DFT results

1. amorphous Ge34Sb34Se32: r2SCAN+rVV10 (remark: a learned potential made the glass) harmonic heat capacity (100 K) 0.200 J/(g K), harmonic heat capacity (150 K) 0.234 J/(g K), harmonic heat capacity (200 K) 0.249 J/(g K), harmonic heat capacity (250 K) 0.257 J/(g K), harmonic heat capacity (300 K) 0.262 J/(g K), harmonic heat capacity (400 K) 0.267 J/(g K)
2. La2O3-HfO2 glass (molar ratio 53.8:46.2): r2SCAN+rVV10 (remark: a learned potential made the glass; this method failed its lab check; its conductivities tend to be low) Allen-Feldman thermal conductivity (600 K) 0.835 W/(m K)
3. Si0.56Al0.24B0.2O0.73N0.7 glass: r2SCAN+rVV10 (remark: a learned potential made the glass) harmonic heat capacity (100 K) 0.216 J/(g K), harmonic heat capacity (150 K) 0.376 J/(g K), harmonic heat capacity (200 K) 0.519 J/(g K), harmonic heat capacity (250 K) 0.644 J/(g K), harmonic heat capacity (300 K) 0.749 J/(g K), harmonic heat capacity (400 K) 0.909 J/(g K)
4. Ta2O5-TiO2-La2O3 glass (molar ratio 37.8:42.5:19.7): r2SCAN+rVV10 (remark: a learned potential made the glass; this method failed its lab check; its conductivities tend to be low) Allen-Feldman thermal conductivity at 300 K 0.736 W/(m K), thermal diffusivity at 300 K 0.322 mm²/s
5. amorphous Si57Ca24Ba19 oxide: r2SCAN+rVV10 (remark: a learned potential made the glass) electronic dielectric constant 2.69, static dielectric constant 8.93
6. amorphous Ta71Hf29 oxide: r2SCAN+rVV10 (remark: a learned potential made the glass) density 8.05 g/cm³
7. Se91Ga9 glass: r2SCAN+rVV10 (remark: a learned potential made the glass) density 4.30 g/cm³
8. Ga2O3-SnO2-In2O3 glass (28.6 mol% Ga2O3 and 14.3 mol% In2O3, balance SnO2): r2SCAN with HSE06's shift (remark: a learned potential made the glass) refractive index at 633 nm 2.023